crystal	space group	system	functional	remark	highest phonon wavenumber at q = 0 (without LO–TO splitting) [cm⁻¹]
Ta4CoSi	I422	+1.6% uniaxial strain along [110]	PET-OMat-S (machine-learned potential)	without LO-TO splitting	406
Cs2MnCl5Br	I4mm	-	HSE06	without LO-TO splitting	347
Ba2ZnAgN	P4/mmm	-	SOGGA	without LO-TO splitting	644
Ti₄RuPd	P4/mmm	(001) in-plane biaxial strain of -1%	GGA-PBEsol	without LO-TO splitting	330